Computed values

Within CCSD(T)//ωB97X-D3(BJ), ion-pair production in the gas phase (e + AsFCl2 → AsCl2⁺ + F⁻ + e) (remark: not checked against measurements) is found to have a thermochemical threshold energy at 0 K of 9.82 eV.

Within CCSD(T)//ωB97X-D3(BJ), the gas-phase ion-pair formation e⁻ + InH2(OiPr) → InH2⁻ + OiPr⁺ (rearranged) + e⁻ (remark: not checked against measurements) is found to have a thermochemical threshold energy at 0 K of 7.78 eV.

the gas-phase electron-impact dissociative ionization HfH2F2 + e⁻ → H⁺ + HfHF2 + 2e⁻ was studied in r2SCAN-D4//ωB97X-D3(BJ) (remark: not checked against measurements), where its thermochemical threshold energy at 0 K equals 16.93 eV.

Within B2GP-PLYP-D3(BJ)//ωB97X-D3(BJ), I atom elimination from CrI2 upon gas-phase electron capture to leave the CrI⁻ anion (remark: not checked against measurements; a ground state's spin is unsure) is found to have a thermochemical threshold energy at 0 K of 1.10 eV.

the gas-phase dissociative ionization e⁻ + In(SiH3) → In + SiH3⁺ + 2 e⁻ was studied in CCSD(T)//ωB97X-D3(BJ) (remark: not checked against measurements), where its thermochemical threshold energy at 0 K equals 10.12 eV.

the gas-phase dissociative ionization e⁻ + ZnEtCl → ZnCl⁺ + C2H5 + 2 e⁻ was studied in CCSD(T)//ωB97X-D3(BJ) (remark: not checked against measurements), where its thermochemical threshold energy at 0 K equals 11.96 eV.

Within r2SCAN-D4//ωB97X-D3(BJ), the gas-phase dissociative electron attachment e⁻ + Se(OMe)2 → Se(OMe) + OCH3⁻ (remark: not checked against measurements) is found to have a thermochemical threshold energy at 0 K of 0.85 eV.

Within r2SCAN-D4//ωB97X-D3(BJ), the gas-phase dissociative electron attachment e⁻ + B(SiMe3)Cl2 → BCl2 + SiMe3⁻ (remark: not checked against measurements) is found to have a thermochemical threshold energy at 0 K of 2.83 eV.

the gas-phase dissociative ionization e⁻ + iPr-amd → (CH3)2CHNCNCH(CH3)2 + CH3⁺ + 2 e⁻ (parent molecule: the neutral radical of the N,N'-diisopropylacetamidinato ligand) was studied in r2SCAN-D4//ωB97X-D3(BJ) (remark: not checked against measurements), where its thermochemical threshold energy at 0 K equals 11.11 eV.

Within CCSD(T)//ωB97X-D3(BJ), the gas-phase dissociative ionization e⁻ + MoCl2(OMe) → MoCl2⁺ + OCH3 + 2 e⁻ (remark: not checked against measurements) is found to have a thermochemical threshold energy at 0 K of 12.56 eV.

the gas-phase ion-pair formation e⁻ + CuCp → Cu⁺ + Cp⁻ + e⁻ was studied in CCSD(T)//ωB97X-D3(BJ) (remark: not checked against measurements), where its thermochemical threshold energy at 0 K equals 8.56 eV.

the gas-phase dissociative electron attachment e⁻ + Ir(EtCp)2 → Ir(EtCp) + EtCp⁻ was studied in B2GP-PLYP-D3(BJ)//ωB97X-D3(BJ) (remark: not checked against measurements), where its thermochemical threshold energy at 0 K equals 3.21 eV.